## single Ti atom adsorbed at an A-type, square-microfaceted step of Pt(111)
transition-state theory on RPBE with PBEsol's prefactor results
remark: the same calculation in r2SCAN+rVV10 missed its lab check on barriers; the prefactor is assumed, and may be tenfold off
single-path rate of adatom descent at the step via atomic exchange at 25 °C: 1.3e+11 s⁻¹

## a single Hf adatom at a close-packed step of Rh(100)
transition-state theory on RPBE with PBEsol's prefactor results
remark: the same calculation in r2SCAN+rVV10 missed its lab check on barriers; the prefactor is assumed, and may be tenfold off
single-path rate of adatom descent at the step via atomic exchange at 25 °C: 0.011 s⁻¹
single-path rate of adatom descent at the step via atomic exchange at 100 °C: 7.8 s⁻¹
single-path rate of adatom descent at the step via atomic exchange at 250 °C: 14000 s⁻¹
single-path rate of adatom descent at the step via atomic exchange at 400 °C: 900000 s⁻¹

## single Ta atom adsorbed at an A-type, square-microfaceted step of Ni(111)
transition-state theory on RPBE results
remark: the same calculation in r2SCAN+rVV10 missed its lab check on barriers; the adatom is metastable, as it's lower once it enters or rearranges the surface; the prefactor is assumed, and may be tenfold off; only a scale, as the barrier is under 3 kT
single-path rate of adatom descent at the step via atomic exchange at 25 °C: 1.7e+12 s⁻¹
single-path rate of adatom descent at the step via atomic exchange at 100 °C: 1.8e+12 s⁻¹
single-path rate of adatom descent at the step via atomic exchange at 250 °C: 2e+12 s⁻¹
single-path rate of adatom descent at the step via atomic exchange at 400 °C: 2.1e+12 s⁻¹

## single Co atom adsorbed at the B step edge (triangular microfacet) of Ag(111)
transition-state theory on r2SCAN+rVV10 results
remark: this method missed its lab check on barriers; the prefactor is assumed, and may be tenfold off
single-path rate of adatom descent at the step via atomic exchange at 25 °C: 7.2e+10 s⁻¹

## a single Ir adatom at an A step (with a square microfacet), with Ni in every second site of its edge, of Ir(111)
transition-state theory on r2SCAN+rVV10 with PBEsol's prefactor results
remark: this method missed its lab check on barriers; the adatom is metastable, as it's lower once it enters or rearranges the surface; the slab's magnetism may be an artefact; the added element's arrangement is assumed; the prefactor is assumed, and may be tenfold off
single-path rate of adatom descent at the step via atomic exchange at 25 °C: 5.4e+08 s⁻¹
single-path rate of adatom descent at the step via atomic exchange at 100 °C: 3.1e+09 s⁻¹
single-path rate of adatom descent at the step via atomic exchange at 250 °C: 2.2e+10 s⁻¹
single-path rate of adatom descent at the step via atomic exchange at 400 °C: 6.7e+10 s⁻¹

## single Zn atom adsorbed at an A-type, square-microfaceted step of Al(111)
transition-state theory on PBEsol with r2SCAN+rVV10's prefactor results
remark: the same calculation in r2SCAN+rVV10 missed its lab check on barriers; the prefactor is assumed, and may be tenfold off; only a scale, as the barrier is under 3 kT
single-path rate of adatom descent at the step via atomic exchange at 25 °C: 1.1e+12 s⁻¹
single-path rate of adatom descent at the step via atomic exchange at 100 °C: 1.2e+12 s⁻¹
single-path rate of adatom descent at the step via atomic exchange at 250 °C: 1.3e+12 s⁻¹
single-path rate of adatom descent at the step via atomic exchange at 400 °C: 1.3e+12 s⁻¹

## a single Sn adatom at a B step (with a triangular microfacet) of Ti(0001)
transition-state theory on RPBE with PBEsol's prefactor results
remark: the same calculation in r2SCAN+rVV10 missed its lab check on barriers; the adatom is metastable, as it's lower once it enters or rearranges the surface; the prefactor is assumed, and may be tenfold off
single-path rate of adatom descent at the step via atomic exchange at 25 °C: 1.2e+10 s⁻¹
single-path rate of adatom descent at the step via atomic exchange at 100 °C: 3.2e+10 s⁻¹

## a single Ru adatom at an A step (with a square microfacet), with Mn in every third site of its edge, of Ru(0001)
transition-state theory on PBEsol results
remark: the same calculation in r2SCAN+rVV10 missed its lab check on barriers; the added element's arrangement is assumed; the prefactor is assumed, and may be tenfold off
single-path rate of adatom descent at the step via atomic exchange at 25 °C: 930000 s⁻¹
single-path rate of adatom descent at the step via atomic exchange at 100 °C: 1.9e+07 s⁻¹
single-path rate of adatom descent at the step via atomic exchange at 250 °C: 6.2e+08 s⁻¹
single-path rate of adatom descent at the step via atomic exchange at 400 °C: 4.2e+09 s⁻¹

## single Mg adatom at a close-packed step of Au(100)
transition-state theory on RPBE with r2SCAN+rVV10's prefactor results
remark: the same calculation in r2SCAN+rVV10 missed its lab check on barriers; the prefactor is assumed, and may be tenfold off; only a scale, as the barrier is under 3 kT
single-path rate of adatom descent at the step via atomic exchange at 250 °C: 3.8e+11 s⁻¹
single-path rate of adatom descent at the step via atomic exchange at 400 °C: 7.1e+11 s⁻¹